Simulation summary

compound	symmetry	theory	ordinary refractive index	refractive index n_c (E ∥ c)
Zn3P2S8	P-4n2	r2SCAN	2.270	2.309